[r2SCAN] interstitial In in amorphous W4N, relaxation started from the biggest holes in the network, averaged over sites (remark: a learned potential made the glass): atoms-in-molecules (AIM) charge on In at the saddle of the easiest diffusion jump = 0.12 e, volume enclosed by the zero-flux surfaces around In at the lowest-barrier hop's saddle point = 17.0 Å^3, magnetic moment of In at the saddle point of the jump with the lowest migration barrier = 0 μ_B, distance between In and the closest neighboring atom at the saddle point of the lowest-barrier jump = 2.40 Å
[r2SCAN] osmium (Os) [P63/mmc], indium substitutional (In_{Os}): In Bader charge = 0.78 e, In magnetic moment = 0 μ_B, relaxation volume = 5.1 Å^3, minimum In-Os distance = 2.75 Å
[r2SCAN] titanium silicon carbide (Ti3SiC2) [P63/mmc], indium on the silicon site (In_{Si}): In Bader charge = -0.62 e, In magnetic moment = 0 μ_B, relaxation volume = 8.3 Å^3, minimum In-Ti distance = 2.77 Å, minimum In-Si distance = 3.07 Å
[r²SCAN on r²SCAN+rVV10 geometries] Cu(111) (clean surface), In atom (bonded to 3 C, and to 3 Cu of the surface) of intact adsorbed InCp, adsorbate coverage of 1.14 per nm²: Bader atomic charge q(In) in the electronic ground state = 0.74 e, Bader charge on core-ionised In, counting the hole's positive charge = 0.83 e, ΔN_Bader of the adsorbate (core-hole state minus ground state, overestimates charge transfer) = 0.85